DFT results

Within PET-OMAD-S (machine-learned potential), Ca3Au2AgTl3 (space group P-62m, no. 189) is found to have a shear modulus (Hill average) of 20.49 GPa, a Young's modulus (Hill average) of 54.16 GPa, an elastic constant C11 of 88.79 GPa, an elastic constant C12 of 40.32 GPa, an elastic constant C13 of 43.83 GPa and an elastic constant C33 of 48.78 GPa.